First-principles data

1. AgLiF3 in #161: r2SCAN near-Fermi-level density of states (DOS, window half-width ≈ 0.2 eV) 0.501 states/eV per atom
2. ThSbSe in #129: PBEsol near-Fermi-level density of states (DOS, window half-width ≈ 0.2 eV) 0.430 states/eV per atom, polycrystalline shear modulus in the Voigt-Reuss-Hill approximation 40.25 GPa, E_Hill 104.7 GPa, elastic stiffness constant C11 128.6 GPa, elastic stiffness constant C12 89.28 GPa, elastic stiffness constant C13 49.68 GPa
3. Nb4CN3 in Cmmm: PBEsol near-Fermi-level density of states (DOS, window half-width ≈ 0.2 eV) 0.399 states/eV per atom
4. GaBBi2 in #115, pressure: 4 GPa: PBEsol near-Fermi-level density of states (DOS, window half-width ≈ 0.2 eV) 0.113 states/eV per atom
5. NbTaCN in #156: AM05 near-Fermi-level density of states (DOS, window half-width ≈ 0.2 eV) 0.519 states/eV per atom, average electron speed at the Fermi level 3.758 10⁵ m/s
6. AuScGe in #186, pressure: 15 GPa: PBE+SOC (remark: doubtful) near-Fermi-level density of states (DOS, window half-width ≈ 0.2 eV) 0.194 states/eV per atom
7. In2Ni4MnSc in #166: PBE near-Fermi-level density of states (DOS, window half-width ≈ 0.2 eV) 0.614 states/eV per atom, degree of spin polarisation around E_F -22.05 %, maximum atom-resolved spin moment 3.607 μ_B
8. Ag3GdB in #221, keeping the GdRh3B lattice: PBEsol (remark: doubtful) near-Fermi-level density of states (DOS, window half-width ≈ 0.2 eV) 0.555 states/eV per atom, degree of spin polarisation around E_F -18.63 %